At the r²SCAN level, the (10-13) face of Er1 Mg2 S2 Se1 (space group P-3m1, no. 164) shows a surface energy per unit area of 0.61 J/m². At the HSE level, Ba1 Ga2 S6 Si1 (space group P1, no. 1) (temperature: 300) shows a HSE06 BTE lattice thermal conductivity κL in the best-conducting direction at room temperature of 0.89 W/m·K, a direction-averaged LTC in the isotopically pure limit at room temperature (phonon BTE at the HSE06 level) of 0.85 W/m·K, a fractional four-phonon scattering rate Γ4/Γ_tot of heat-carrying phonons at room temperature from the HSE06 Boltzmann transport equation (BTE) of 14.3 %, a mean free path above which phonons carry half of the heat at room temperature (Boltzmann transport, HSE06) of 13.9 nm, a κL along a at room temperature (HSE06, BTE) of 0.77 W/m·K and a lattice contribution to the thermal conductivity along b at room temperature (Boltzmann transport, HSE06 hybrid functional) of 0.84 W/m·K. At the GGA-PBEsol level, TlInS2-II (space group R-3m, no. 166) (remark: without LO-TO splitting) shows a maximum zone-center phonon frequency (no LO-TO splitting) of 268 cm⁻¹. At the r2SCAN+rVV10 level, Lu1 Sc2 Se6 (space group P-3m1, no. 164) shows a B0 of 34 GPa. At the phonons alone in PBEsol, at 300 K level, Zr2MoN2 (space group P4/nmm) shows an electron mean free path at room temperature of 15.0 nm. According to strained cells' stresses (r2SCAN+rVV10), ordered CuGaTe1.5Se0.5 (space group C2, no. 5) has a longitudinal elastic modulus (AMSET input) of 100 GPa. At the r²SCAN level, NaCl-type MgSe (temperature: 300, grain: 20) shows a lattice contribution to the c-axis thermal conductivity at room temperature from Boltzmann transport theory at the r2SCAN level of 10.80 W/m·K. At the r2SCAN+rVV10 level, the (010) face of In11 N12 Y1 (space group Cm, no. 8) shows a surface energy per unit area of 1.70 J/m².